DFT results

At the GGA-PBEsol level, BaPt2As in I-42d shows a bulk modulus of 75 GPa.
At the GGA-PBEsol level, Cs2Te5 in C2/m shows a bulk modulus of 18 GPa.
At the r²SCAN level, Cr5Pb in Cmmm (remark: doubtful: it relaxed to a cell whose proportions differ from the given one's by over 8%) shows a bulk modulus of 76 GPa.
According to r²SCAN, SiCO4 in P1 has a bulk modulus of 74 GPa.